Compound & Symmetry & Case & Method & Remark & Result \\
\hline
wurtzite AlN & P63mc & B on Al's site next to O on N's site, charge 0, spin 1/2, about Cs symmetry, nucleus: N with 1 B at 1.59 Å and 3 Al at 1.92 Å, 1.59 Å from the atom with the most spin, mean of 2 alike & r2SCAN on HSE06 geometries & - & ¹⁴N nuclear quadrupole coupling constant 1.42 MHz; net unpaired spin inside the atomic Voronoi polyhedron 0.049 electrons \\
bare InP(110) & - & gain peak (mostly the antisymmetric C-H stretch of CH3 bonded to N; the higher in wavenumber of 2 such) in the infrared difference spectrum (after less before, reacting groups only, field normal to the surface, 20 cm-1 line width) of the step SiMe3(NMe2) → SiMe3* + NMe2*, 1.5 nm² cell & r2SCAN+rVV10 & the product may have lower forms & harmonic frequency ω 3039 cm⁻¹ \\
α-cristobalite SiO₂(101) with 4.9 single Si-OH groups per nm² & - & reaction O-Ni(acac)* + H2S → O-Ni(SH)* + Hacac (co-reactant's ligand exchange; following O-H* + Ni(acac)2 → O-Ni(acac)* + Hacac; the grafted Ni is bonded to one O and one OH of the surface), 1.63 nm² cell & r2SCAN+rVV10 & - & q_Bader of the reacting Ni atom at the TS 1.25 e; q_Bader of the reacting S atom at the TS -0.41 e \\
monoclinic diarsenic triselenide & - & rhodium substitutional on arsenic (Rh_As), on the 4e site with 3 Se neighbours at a mean 2.42 Å, with the pure elements as reservoirs & HSE06 hybrid DFT & a hybrid suits this metal reservoir poorly; not checked against measurements & formation energy ΔEf with the Fermi level at the center of the bandgap 0.00 eV; q minimizing the formation energy E_f(q) at EF = Eg/2 above the VBM 0.00 e; formation energy (charge +2, Fermi level at VBM) -0.18 eV; formation energy (charge 0, Fermi level at VBM) 0.00 eV; formation energy (charge -1, Fermi level at VBM) 1.49 eV; formation energy (charge -2, Fermi level at VBM) 3.36 eV \\
SiO₂/Si(001) at 1.5% biaxial tensile strain & - & Si vacancy (charge +2; 2.1 Å into the Si from the interface; nearest its centre are Si at 0.8 Å, O at 1.1 Å and O at 2.3 Å) in a stack & PBEsol on HSE06 geometries & atoms' shifts narrowly missed their lab check; one small model of the interface; atoms move off their sites & initial-state Si 2p binding energy shift due to the defect, for a single atom 0.8 Å from the defect centre 0.93 eV; initial-state O 1s binding energy shift due to the defect, for a single atom 1.1 Å from the defect centre 0.68 eV; initial-state O 1s binding energy shift due to the defect, for a single atom 2.3 Å from the defect centre 0.68 eV; initial-state Si 2p binding energy shift due to the defect, for a single atom 2.4 Å from the defect centre 1.19 eV; initial-state Si 2p binding energy shift due to the defect, for a single atom 2.5 Å from the defect centre 0.30 eV; initial-state Si 2p binding energy shift due to the defect, for a single atom 2.6 Å from the defect centre 0.36 eV \\
Ag substituting for Ir at the Σ3 (111)[1-10] symmetric tilt grain boundary in CsCl-type IrAl & - & one solute atom per 0.62 nm² & r2SCAN meta-GGA & not checked against measurements; the fracture surfaces are metastable; the host has moments that may be an artifact & ΔW_sep per solute atom (Rice-Wang), solute at the most stable site of either fracture surface, negative for embrittlement -2.12 eV; change in work of separation per area, solute in the most favourable surface site on either side of the fracture -0.55 J/m2; ΔE_seg,surf vs substitutional site in bulk IrAl, most stable site on either fracture surface, negative if bound -3.06 eV \\
uncovered (111) face of aluminum & - & F atom (bonded to W, and to Al of the surface; one of 3 alike) of intact adsorbed WF6, coverage 0.91 per nm² & PBEsol ΔSCF on r2SCAN+rVV10 geometries & its lab check passed, but had no case like this; partly dissociated, with a bond stretched by over 18%; at best metastable, as a reacted form is lower & binding energy of the F 1s photoemission line (zero at the Fermi level, calibrated using one measured line) 685.18 eV \\
titanium(III) nitride (TiN) & No. 225 & randomly placed Cu atoms on Ti sites, 2.9 per 100 lattice sites, or 6% of the Ti sites, atoms at rest, averaged over directions & PBEsol + Kubo-Greenwood & - & residual (zero-temperature) resistivity 22.5 μΩ cm; residual resistivity per unit defect concentration 7.8 μΩ cm per % of sites \\